Calculated properties

slab model of the tetragonal ZrO₂ (101) surface (P42/nmc, free-standing, 5 cation layers), reference cell for hkl: 3.6 × 3.6 × 5.2 Å, adsorbate loading per face: 4 HF per 45 Å² by r2SCAN+rVV10 (remark: not checked against measurements; sensitive to the arrangement of H; the k-mesh can miss a band edge) → average bulk-based EA of the two surfaces 2.83 eV
a free-standing (101) film of 3 cation layers cut from tetragonal (P42/nmc) HfO2, indexed on a 3.6 × 3.6 × 5.2 Å cell, with 4 H2O taken up on each face per 45 Å² cell by HSE06 on r2SCAN+rVV10 geometries (remark: not checked against measurements; it may have no barrier to the lower form; sensitive to the arrangement of H; only metastable; the k-mesh can miss a band edge) → average bulk-based EA of the two surfaces 0.19 eV
unsupported ultrathin film of rutile-phase TiO₂ (P42/mnm) consisting of 6 cation planes parallel to (100), 2×2 lateral supercell (A = 54 Å²), top and bottom surfaces each carrying 1 NH₃ by r2SCAN+rVV10 (remark: not checked against measurements; sensitive to the arrangement of H; the k-mesh can miss a band edge) → average bulk-based EA of the two surfaces 4.26 eV
free-standing (010) slab of polar orthorhombic (Pca21) Hf₀.₅Zr₀.₅O₂ with 4 cation layers, P ∥ c, alt. Hf/Zr planes, O swapped for 2 F on both sides, 2× per side per 27 Å² by HSE06 on r2SCAN+rVV10 geometries (remark: not checked against measurements; it may have no barrier to the lower form; only metastable; the k-mesh can miss a band edge) → E_vac − E_CBM(bulk) at the surface with the higher vacuum level 5.18 eV, electron affinity (EA) based on the bulk conduction band edge, on the side where the vacuum level is lower 2.93 eV
(112̄0) slab in vacuum with 10 cation layers cleaved from bulk wurtzite ZnO (space group P6_3mc), clean slab by r2SCAN+rVV10 (remark: not checked against measurements; the k-mesh can miss a band edge) → average bulk-based EA of the two surfaces 5.06 eV